At the r2SCAN level, a two-dimensional structure of ordered W0.5Mo0.5O3 in No. 31 (1L) shows a hole effective mass mh* harmonically averaged over directions of 1.157 mₑ.
At the PBE+D3(BJ) level, ordered In0.5Ga0.5Se in No. 164 shows a hole effective mass mh* harmonically averaged over directions of 0.146 mₑ, a Hill shear modulus of 16.51 GPa, a Young's modulus (Voigt–Reuss–Hill average) of 41.68 GPa, a c11 of 75.42 GPa and a c12 of 22.58 GPa.
At the PBE+D4 level, CsRbNa2H4O4 in No. 8 (remark: doubtful) shows a hole effective mass mh* harmonically averaged over directions of 1.801 mₑ.
According to rev-vdW-DF2, SnGeSeTe in Pmc21 has a hole effective mass mh* harmonically averaged over directions of 0.269 mₑ.
At the PBE+D3(BJ) level, As2SeS2 in No. 8 shows a hole effective mass mh* harmonically averaged over directions of 0.273 mₑ, a highest Γ-point phonon frequency of the simulation cell of 327.1 1/cm and a mixing enthalpy with respect to C2/m As2Se3 and C2/m As2S3 of 8.491 meV/atom.
According to PBE+D3, AgCuCl2 in No. 156 has a hole effective mass mh* harmonically averaged over directions of 0.832 mₑ.
According to PBEsol, a two-dimensional structure of Sn3ZnO4 has a hole effective mass mh* harmonically averaged over directions of 4.593 mₑ.
According to PBE, TiSiN2O in No. 8 has a hole effective mass mh* harmonically averaged over directions of 1.396 mₑ.
According to r2SCAN, BaSr4Ta2Nb2O15 in No. 156 has a hole effective mass mh* harmonically averaged over directions of 1.480 mₑ.
At the PBE+D3 level, InGa2Al3Sb6 in No. 5 shows a hole effective mass mh* harmonically averaged over directions of 0.068 mₑ.
According to PBEsol, Ga6PN5 in No. 8 has a hole effective mass mh* harmonically averaged over directions of 0.424 mₑ, a Hill shear modulus of 79.37 GPa, a Young's modulus (Voigt–Reuss–Hill average) of 198.1 GPa, a highest Γ-point phonon frequency of the simulation cell of 809.5 1/cm and a mixing enthalpy with respect to R-3m GaP and R-3m GaN of 41.70 meV/atom.
At the PBE level, ZnSiN2 in No. 160 shows a hole effective mass mh* harmonically averaged over directions of 0.561 mₑ.
At the PBE level, YAlSc2In2N6 in No. 5 (remark: doubtful) shows a hole effective mass mh* harmonically averaged over directions of 0.792 mₑ.
According to LDA, SnSSe in No. 8 has a hole effective mass mh* harmonically averaged over directions of 0.735 mₑ.
According to PBE, InZnSiN3 in No. 9 has a hole effective mass mh* harmonically averaged over directions of 0.817 mₑ.
At the r2SCAN+rVV10 level, Ge3N2O3 in No. 63 (remark: doubtful) shows a hole effective mass mh* harmonically averaged over directions of 0.888 mₑ.